Calculated properties

palladium(II) diphosphate (Pd2P2O7) [C2/c, monoclinic] by r2SCAN shifted to the HSE06 gap → refractive index n for 589 nm light polarised normal to (001) 1.96, nb(589 nm) 1.99, refractive index at 589 nm for light polarized along a 2.13
Nb6MnK2Cl18 [R-3, rhombohedral] by DFT-HSE06 → theoretical min. direct gap 1.57 eV
LaCuAgSi2 [I-4m2] by DFT-r2SCAN → imaginary dielectric function ε2 (interband only) at 0.5 eV 4.7, imaginary dielectric function ε2 (interband only) at 0.75 eV 23, imaginary dielectric function ε2 (interband only) at 1 eV 26, imaginary dielectric function ε2 (interband only) at 1.25 eV 22, imaginary dielectric function ε2 (interband only) at 1.5 eV 16, imaginary dielectric function ε2 (interband only) at 2 eV 15
Y2CoZn2 [C2/m] by DFT-r2SCAN → elastic tensor component C44 49.9 GPa, elastic tensor component C55 36.5 GPa, elastic tensor component C66 15.2 GPa, elastic tensor component C15 -0.7 GPa, elastic tensor component C25 1.2 GPa, elastic tensor component C35 -4.6 GPa
Zr2At3Br3 [P-62m, hexagonal] by r2SCAN+rVV10 → density-of-states mass of conduction electrons 2.8 mₑ, conduction band effective density of states Nc at room temperature 1.2e+20 cm⁻³, energy difference between the first and second conduction bands 0.20 eV, hole effective mass mh* 0.31 mₑ, hole DOS effective mass 2.2 mₑ, effective valence band density of states (300 K) 8.1e+19 cm⁻³
Pd3Mg2Y2 [C2/m, monoclinic] by DFT-r2SCAN → 4d orbital population per Y atom (occupied states) 2.1, occupied Y 4d band center relative to the Fermi level -2.24 eV, 4d orbital population per Pd atom (occupied states) 9.4, occupied Pd 4d band center relative to the Fermi level -3.31 eV
IrSnCuS4 [Imma, orthorhombic] by DFT-r2SCAN → density-of-states mass of conduction electrons 0.48 mₑ, conduction band effective density of states Nc at room temperature 8.3e+18 cm⁻³, energy difference between the first and second conduction bands 0.28 eV, hole effective mass mh* 0.84 mₑ, hole DOS effective mass 1.9 mₑ, effective valence band density of states (300 K) 6.6e+19 cm⁻³
UInCl4 [C2/c, monoclinic] by r2SCAN+U → atomic volume 33.1 A^3/atom
BiPt8La3 [R3m, rhombohedral] by DFT-r2SCAN → CIE L* 78, redness (a*) 0.00, color parameter b* -1, chroma in the CIE L*a*b* colour space 1
PuFeSrO6 [P-31c, trigonal] by r2SCAN+U → atomic volume 14.7 A^3/atom
C28H34N4O2 [P-1, triclinic] by r2SCAN+rVV10 → energy offset between the first and second valence bands 0.00 eV
W2V3O12 [Pbcn, orthorhombic] by r2SCAN+U → W spin moment magnitude (with SOC) 0.34 μB, net spin moment with SOC 2.96 μB per formula unit